Calculations on brittle cleavage parallel to the (110) crystallographic plane of ZnS (F-43m) (cleaved between atomic layers 1.91 Å apart, each surface terminated by both Zn and S) with DFT (r2SCAN) yield a traction at a rigid opening displacement of 1.05 Å of 9.80 GPa, a traction at a rigid opening displacement of 1.4 Å of 6.31 GPa, a traction at a rigid opening displacement of 1.9 Å of 3.21 GPa, a traction at a rigid opening displacement of 2.6 Å of 1.09 GPa and a traction at a rigid opening displacement of 3.6 Å of 0.18 GPa.